{"formula": "Sr2Ag(PO4)2", "sg": "C2/m", "xc": "r²SCAN", "avg. spin mag. moment per Ag (own + induced) [μB]": 1}
{"formula": "Br6CrRb2", "sg": "Fm-3m, No. 225", "xc": "r²SCAN", "avg. spin mag. moment per Cr (own + induced) [μB]": 2.64}
{"formula": "Al4MgO8V", "sg": "R3m, No. 160", "xc": "r2SCAN+U", "avg. spin mag. moment per V (own + induced) [μB]": 3}
{"formula": "CrNa3O8P2", "sg": "C2/m, No. 12", "xc": "r2SCAN+U", "avg. spin mag. moment per Cr (own + induced) [μB]": 3}